Calculated properties

formula, symmetry, method, volume per atom [Å³/atom]
tetragonal Ca₂Zn₄In₃Ga, "P4̄m2, no. 115", r2SCAN, 21.6
rhombohedral Ba₂Ni(BO₃)₂, "R3̄m, no. 166", r²SCAN+U, 12.3
orthorhombic WNi₄Ru, "Cmmm, no. 65", r2SCAN, 11.8
tetragonal MgGa₂Bi, "P4/mmm, no. 123", r2SCAN, 22.7